DFT (PBE) gives the (100) surface plane of orthorhombic Ta₂AsP in Imm2 (5.1 Å film) a surface energy of 2.4 J/m².